DFT results

Q: What does r²SCAN with HSE06 band edges give for a Zr-on-Y substitution (ZrY) in BaY₄Si₅O₁₇ (P2₁/m, No. 11) (Wyck. 4f, x/a = 0.35, y/b = 0.66, z/c = 0.02)?
A: The unpaired electron number in the q = +1 state is 0.00, the unpaired electron number in the q = 0 state is 1 and the unpaired electron number in the q = -1 state is 0.00.

Task: estimate the DFT-r2SCAN result for the (001) Ti₂CrPt surface (P4/mmm, No. 123) (outermost layer Ti, subsurface Cr and, on the other side, outermost layer Pt, subsurface Ti).
Answer: γ_avg 2.25 J/m² and mean tensile surface stress τ (in-plane average) 1.9 N/m

Task: estimate the r²SCAN with HSE06 band edges result for Rb vacancy in RbZn2(BO3)Cl2 (R32).
Answer: transition level ε(0/-) measured from the VBM 1.29 eV and transition level ε(0/-) measured down from the CBM 4.32 eV

Q: What does DFT-r2SCAN give for SrNb5Se8 (C2/m)?
A: The net spin moment is 0.00 μ_B/atom.

Q: What does DFT-HSE06 give for Sn on a lattice site next to Te on a lattice site (SnSi–TeSi) in diamond cubic Si?
A: The spin magnetic moment in the +2 charge state is 0 μB, the spin magnetic moment in the +1 charge state is 1 μB and the spin magnetic moment in the 0 charge state is 0 μB.

Task: estimate the r²SCAN+rVV10 with HSE06 band edges result for P vacancy in C2H10N2O6P2Zn2 (P21/c).
Answer: unpaired electron number in the q = +2 state 1, unpaired electron number in the q = +1 state 0.00, unpaired electron number in the q = 0 state 1, unpaired electron number in the q = -1 state 0.00, unpaired electron number in the q = -2 state 1 and unpaired electron number in the q = -3 state 0.00

Q: What does DFT-r2SCAN give for the (001) LaY₂Ni₄Zn₂ surface (C2/m, No. 12) (outermost layer Y, subsurface Ni)?
A: The surface formation energy is 1.27 J/m².

Task: estimate the DFT-HSE06 result for a Ta-on-Hf substitution (TaHf) in monoclinic HfO₂ (P2₁/c, No. 14).
Answer: transition level ε(+/0) measured from the VBM 4.55 eV, transition level ε(+/0) measured down from the CBM 1.13 eV, transition level ε(0/-) measured from the VBM 5.18 eV and transition level ε(0/-) measured down from the CBM 0.51 eV

Q: What does DFT-r2SCAN give for the (110) Dy₂NiSn₆ surface (Cmmm, No. 65) (outermost layer Sn, subsurface Dy)?
A: The workfunction is 4.10 eV.

Task: estimate the DFT-r2SCAN result for a random solid solution of Zr₂Si₀.₂₅Ni₀.₇₅ (I4/mcm, No. 140).
Answer: average first-neighbour Zr–Si interatomic distance 2.80 Å, average first-neighbour Zr–Ni interatomic distance 2.77 Å, average Si–Si nearest-neighbor distance 2.77 Å, average first-neighbour Si–Ni interatomic distance 2.62 Å and average Ni–Ni nearest-neighbor distance 2.58 Å

Task: estimate the r²SCAN with HSE06 band edges result for a N-on-O substitution (NO) in wadeite (K₂ZrSi₃O₉) (Wyck. 6h, x/a = 0.48, y/b = 0.39, z/c = 0.25, allowed chemical potentials that minimize the defect's E_f) (remark: further charges may be stable).
Answer: formation energy (EF = Eg/2) 1.62 eV

Task: estimate the r²SCAN with HSE06 band edges result for a Ho-on-Ca substitution (HoCa) in petedunnite (CaZnSi₂O₆) (C2/c, No. 15) (optimal growth conditions for forming the defect) (remark: further charges may be stable).
Answer: formation energy at the VBM for charge state +1 -2.86 eV and formation energy at the VBM for charge state -1 8.38 eV

Q: What does r²SCAN+rVV10 give for Ag₂CdSnTe₄ (I4̄2m, No. 121)?
A: The calculated bandgap energy is 0.15 eV.

Q: What does DFT-r2SCAN give for the (112) surface of CaH2P2O7 (C2/c) (ending in H over O, O, O and H, from the bulk band edges)?
A: The IP is 8.11 eV.

Q: What does r²SCAN with HSE06 band edges give for a N-on-O substitution (NO) in Ba₂Hf₃O₈ (C2/m, No. 12) (most favourable growth environment for this defect, position 4i, (x, y, z) = (0.09, 0, 0.4))?
A: The formation energy (EF = Eg/2) is 1.33 eV.

Task: estimate the DFT-r2SCAN result for dilute-limit Ge incorporation in tetragonal WSi₂ (remark: it replaces Si).
Answer: solution energy at the solubility limit 0.35 eV and volume change 2.5 Å³ per solute atom

Task: estimate the DFT-r2SCAN result for AlAsO₄ (P3₁21, No. 152).
Answer: enthalpy of formation -2.17 eV per atom
In the lab, it shows a formation enthalpy of -1431.1 kJ/mol (298.15 K).

Task: estimate the DFT-HSE06 result for an O-site vacancy (VO) in gamma-TeO₂ (P2₁2₁2₁, No. 19) (Wyckoff position 4a (0.23, 0.36, 0.54)) (remark: further charges may be stable).
Answer: transition level ε(2+/0) measured from the VBM 2.02 eV and transition level ε(2+/0) measured down from the CBM 2.23 eV

Task: estimate the DFT-HSE06 result for an Ag antisite on the Mg site (AgMg) in alpha-MgAgSb.
Answer: transition level ε(0/-) measured from the VBM 0.00 eV and transition level ε(0/-) measured down from the CBM 0.30 eV

Q: What does DFT-r2SCAN give for the (101̄0) LaYPt₂Ga₂ surface (P3̄m1, No. 164) (outermost layer LaY, subsurface PtGa and, on the other side, outermost layer PtGa, subsurface PtGa)?
A: The γ_avg is 1.47 J/m² and the mean tensile surface stress τ (in-plane average) is 0.5 N/m.

Q: What does DFT-r2SCAN give for the (101̄4) Ba₄Nb₂O₉ surface (P6₃/m, No. 176) (outermost layer 3 O, subsurface NbO₂)?
A: The surface formation energy is 0.65 J/m².

Q: What does DFT-r2SCAN give for a random alloy of La0.238Nd0.762AlO3 (Pm-3m)?
A: The enthalpy of formation is -3.57 eV per atom.

Task: estimate the r²SCAN+rVV10 result for C₇H₃NO₄Pb (P2₁/c, No. 14).
Answer: area-normalized exfoliation energy 16.3 meV/Å^2, E_exf per atom 16 meV atom⁻¹ and depth of the monolayer valence band maximum below the vacuum level 5.50 eV

Task: estimate the r²SCAN+rVV10 result for Sr₂Cu₃ (P3̄m1, No. 164).
Answer: nearest-neighbour spacing d(Cu–Cu) 2.45 Å and shortest Sr–Cu bond length 2.93 Å